Computed values

rev-vdW-DF2 on r2SCAN+rVV10 geometries run on Pd on free-standing 1L h-BN with a V_B whose 3 under-coordinated rim atoms are replaced by O (remark: the same calculation in r2SCAN+rVV10 missed its lab check) finished: maximum binding energy over all sites, relative to the free atom (positive = bound) = 1.13 eV, E_TS − E_free atom for penetration through the sheet = 1.12 eV, ΔE at the most stable site, relative to an adatom on the defect-free sheet = -0.02 eV, transition-state energy for passing through the sheet, relative to an adatom on the pristine sheet = 2.23 eV
transition-state theory on rev-vdW-DF2//r2SCAN+rVV10 run on amorphous HfO2 surface with an OH density of 6.7 nm⁻², H2 adsorbed on a full inhibitor layer of trimethoxy(propyl)silane (bound by Si(nPr)(OMe)3 + H* → SiC5H13O2* + CH4O; 2.5 per nm²), surface cell area 1.19 nm² (remark: r2SCAN+rVV10 missed its lab check on layers' densities and losses; one patch of a glass that a learned potential made; the reference surface relaxed to a lower form) finished: log10 of the molecular desorption rate constant in s⁻¹ at 150 °C = 12.1, log10 of the molecular desorption rate constant in s⁻¹ at 250 °C = 12.0, log10 of the molecular desorption rate constant in s⁻¹ at 350 °C = 11.9, log10 of the molecular desorption rate constant in s⁻¹ at 450 °C = 11.8
r2SCAN+rVV10 run on unsupported 6-cation-layer ZrO2 (001) slab cleaved from the tetragonal P42/nmc phase, Miller indices referred to a 3.6 × 3.6 × 5.2 Å cell, 4 H2O adsorbed per 26 Å² surface cell on each side (remark: not checked against measurements; it may have no barrier to the lower form; only metastable) finished: average nearest-neighbour bond length in cation plane 1 counted inwards from the surface (mean of upper and lower faces) = 2.163 Å, average nearest-neighbour bond length in cation plane 2 counted inwards from the surface (mean of upper and lower faces) = 2.158 Å, average nearest-neighbour bond length in cation plane 3 counted inwards from the surface (mean of upper and lower faces) = 2.159 Å
B2GP-PLYP-D3(BJ)//ωB97X-D3(BJ) run on SiBr2⁻ formation by electron attachment to gas-phase SiBr3 with loss of a neutral bromine atom (remark: not checked against measurements) finished: 0 K thermochemical limit for the reaction = 0.78 eV
r²SCAN run on Pca2₁ HfO2 with 3.12% Sn on the cation sites, zero stress, single Hf31SnO64 SQS, homogeneous polarization switching via Pbcm, O ions crossing the cation planes (remark: the same calculation in r2SCAN+rVV10 missed its lab check; real films switch at far lower fields) finished: E_c (intrinsic, max. path slope, forward) = 18.1 MV/cm, intrinsic coercive field from max. dE/dP along the path, backward switching = 18.0 MV/cm
ωB97M-V//ωB97X-D3(BJ) run on dissociative electron attachment to gas-phase CF3CH2CH3 forming CH3⁻ and CF3CH2, parent molecule: 1,1,1-trifluoropropane (remark: not checked against measurements) finished: 0 K thermochemical limit for the reaction = 3.95 eV
B3LYP-D4/C-PCM run on SiO2 cluster model Si(OH)2F-OSi(OH)3 in the intermediate state of its Si–O bond-breaking reaction with OH⁻ in water, 2 further explicit waters, etchant at 1 mol/L, associative path; at this point: adduct finished: length of the Si–O bond to the leaving group = 1.713 Å
HSE06 on r2SCAN geometries run on amorphous In-Ga-Zn oxide (In:Ga:Zn = 5:1:3), O atom (bonded to 1 Ga and 2 Zn; 2.67 Å from the defect) at an O vacancy holding two H (charge 0; as two H on metals; the missing O was bonded to 2 In and 1 Zn; nearest metals In at 2.1 Å, In at 2.1 Å, Zn at 2.2 Å, In at 3.2 Å and Zn at 3.2 Å) (remark: such values missed their lab check; a learned potential made the glass) finished: ¹⁷O quadrupolar coupling constant C_Q = 5.35 MHz
r²SCAN run on polar orthorhombic HfO2 (space group 29) with cation-site La at 6.25% and compensating O vacancies on 1.56% of the O sublattice, (111) film, in-plane biaxial strain -3%, a single quasi-random Hf30La2O63 configuration (remark: not checked against measurements) finished: one third of the trace of the static dielectric tensor at fixed strain = 22.3, through-thickness static dielectric constant at fixed strain = 25.1, one third of the trace of the optical dielectric tensor = 4.68, κ along the long axis a (static, fixed strain) = 19.2, clamped static relative permittivity along b = 22.9, ε_c at fixed strain (static, polar axis) = 24.7
HSE06-D3(BJ)//r2SCAN+rVV10 run on amorphous TiO2 with 4.1 OH per nm², reaction Ru(tmm)(CO)3 → Ru(tmm)(CO)2* + CO (Ru(tmm)(CO)3 = tricarbonyl(trimethylenemethane)ruthenium) at a full inhibitor layer of 3-hexyne (bound by hexyne + H* → C6H11*; 2.7 per nm²), less one molecule per cell,, 1.46 nm² cell (remark: not checked against measurements; one patch of a glass that a learned potential made; the separated products may be too high) finished: net reaction energy with reactants and products at infinite separation = 0.62 eV
r2SCAN ΔSCF on r2SCAN+rVV10 geometries run on 0.25 ML O(hcp)/Ru(0001)-(2×2), N atom (bonded to 2 C and Si; one of 3 alike) of intact adsorbed SiH(NMe2)3, coverage 0.99 × 10¹⁴ cm⁻² (remark: not checked against measurements; at best metastable, as a reacted form is lower) finished: shift in nitrogen 1s binding energy from that of nitrogen bonded to 2 C and Si in tris(dimethylamino)silane vapour, on adding the work function of the surface without the adsorbate = 0.45 eV, initial-state part of the N 1s shift (relative to N bonded to 2 C and Si in gaseous SiH(NMe2)3, after adding the adsorbate-free surface's work function) = 2.46 eV, final-state (screening) part of the N 1s shift (relative to N bonded to 2 C and Si in gaseous SiH(NMe2)3, after adding the adsorbate-free surface's work function) = -2.01 eV
ωB97M-V/SMD//B3LYP-D4 run on Ga-P bond breaking by acid hydrolysis (H3O⁺, aqueous) in the GaCl2(H2O)-PH2 cluster model of GaP, hydrolytic pathway, 1 M etchant, 3 added explicit waters (remark: this method missed its lab check; the change with temperature is unreliable; the metal has fewer neighbors than in many solids, so may react far more easily than its film; the metal may hold too few waters; ωB97M-V's barriers on metals are below measured ones) finished: Gibbs free energy of activation ΔG‡ at 80 °C for the greatest climb from the reactants or any previously reached minimum = 74.3 kJ/mol, lg(k/s⁻¹) per bond from Eyring theory at 80 °C and c(etchant) = 1 mol/L = 1.9, Gibbs free energy of activation ΔG‡ at 160 °C for the greatest climb from the reactants or any previously reached minimum = 90.9 kJ/mol, lg(k/s⁻¹) per bond from Eyring theory at 160 °C and c(etchant) = 1 mol/L = 2.0
r2SCAN-D4//ωB97X-D3(BJ) run on gas-phase dissociative ionization e⁻ + Hf(NMe2)2(OH) → Hf(NMe2)2⁺ + OH + 2 e⁻ (remark: not checked against measurements) finished: 0 K thermochemical limit for the reaction = 11.16 eV
r²SCAN run on fluorine-on-oxygen substitutional defect in amorphous indium-gallium-zinc oxide (In:Ga:Zn molar ratio of 5:1:6) (remark: a learned potential made the glass; not checked against measurements; the sites that gave a value needn't be typical) finished: width (standard deviation) of the distribution over sites of V_O filling energies (from half a molecule of F2, charge going from +2 to +1, E_F = E_CBM) = 0.41 eV
r2SCAN+rVV10 run on NH2/NH-terminated β-Si3N4(0001) (6.0 NH2 nm⁻², 6.0 NH nm⁻²), reaction N-H* + SiMe3(NEt2) → N-SiMe3* + HNEt2 (first ligand exchange), 1.50 nm² supercell finished: ZPE(TS) − ZPE(adsorbed state) = -0.03 eV, zero-point energy correction to the transition-state energy relative to the separated reactants = -0.03 eV, ZPE correction to the adsorption energy of the unreacted adsorbed state = 0.00 eV, ZPE correction to the reaction energy, separated reactants → separated products = 0.04 eV
GGA-PBEsol run on wurtzite InN [P63mc], Zn_In center, in the q = -1 charge state (remark: the host's gap nearly or wholly closes in this functional) finished: Zn self-force constant along the softest principal axis = 7.8 eV/Å², Zn self-force constant in the principal direction of intermediate stiffness = 7.8 eV/Å², on-site IFC of Zn (stiffest axis) = 8.0 eV/Å²
PBEsol on r2SCAN+rVV10 geometries run on substitutional yttrium at the Hf site in the 180° polarization domain wall lying on (010) in Pca2_1 HfO2, Pbca-like wall, tetragonal mode reversed, polar layers in registry, charge state -1, defect at (0, 0, 0) in the nonpolar parent cell, one defect per 53 Å² of wall (remark: not checked against measurements; uncorrected for its images' field, which can attract the wall) finished: E_bind (defect–wall, positive when attractive) = 0.039 eV, abs(ΔE) between the two domains = 0.000 eV
PBEsol ΔSCF on r2SCAN geometries run on alpha-quartz SiO2, C_Si–S_O pair, charge 0, atom: Si with 3 O at 1.61 to 1.62 Å and 1 S at 2.09 Å, 2.1 Å from the defect (remark: such values missed their lab check; the frozen core may make Si's shifts 10 to 20% too large) finished: change in silicon 2p binding energy from its perfect-crystal value = -0.37 eV
r²SCAN run on interstitial H in amorphous In-Ga-Zn-O with an In:Ga:Zn atomic ratio of 3:2:1, N = 174 atoms, sample 3 (remark: a learned potential made the glass; the activation energy is too high, to judge by measurements) finished: long-range E_m from the lowest-energy site in the +1 charge state = 1.38 eV
DD-r2SCAN run on cubic In2O3, P_O center, spin state with total moment 1 μB for defect charge +4 and 0 μB for defect charge +3 (remark: it has rearranged away from the named sites; one charge is never the lowest (negative U); one vibration describes it poorly; the host also self-traps holes; such barriers missed their lab check, and real ones can be far lower) finished: ΔE_b for hole capture, q = +3 (classical, from potential energy curves along the configuration coordinate) = 0.27 eV, E_b (Marcus), hole capture, q = +3 = 0.19 eV
GGA-PBEsol run on Nb/N co-substituted polar orthorhombic HfO2, Nb at 6.25% of the cation sublattice and N at 3.12% of the anion sublattice, no applied stress, one SQS realization with cell contents Hf30Nb2O62N2 (remark: not checked against measurements) finished: one third of the trace of the optical dielectric tensor = 5.38
HSE run on B4 ZnO, Sb_Zn center, spin-1/2 defect with charge +2 in a roughly C_3v configuration (remark: this charge is never the stable one) finished: total net spin on oxygen atoms = 0.71 electrons, total net spin on antimony atoms = 0.23 electrons, total net spin on zinc atoms = 0.06 electrons
transition-state theory on r2SCAN+rVV10 run on bare W(110), pentakis(dimethylamido)tantalum adsorbed on a full inhibitor layer of (dimethylamino)trimethylsilane (bound by SiMe3(NMe2) → SiC5H14N* + ½ H2; 2.0 per nm²), less one molecule per cell,, 1.48 nm² cell, gas at 10 Pa (remark: not checked against measurements; its electronic state is in doubt; with estimated vibrations) finished: base-10 logarithm of the equilibrium fractional coverage of the intact adsorbate at 250 °C, without reactions = -3.8
RPBE//rev-vdW-DF2 run on reaction Ir(acac)(CO)2(g) + 12 O3(g) → Ir(s) + 7 CO2(g) + 3/2 H2(g) + 12 O2(g) + 2 H2O(g), acac: acetylacetonate (remark: this method missed its lab check, putting depositions too far uphill) finished: ΔE_elec of reaction = -42.33 eV, thermodynamic driving force as ΔG of reaction at 200 °C, each gas at 1 bar = -48.61 eV, thermodynamic driving force as ΔG of reaction at 300 °C, each gas at 1 bar = -49.90 eV, thermodynamic driving force as ΔG of reaction at 400 °C, each gas at 1 bar = -51.16 eV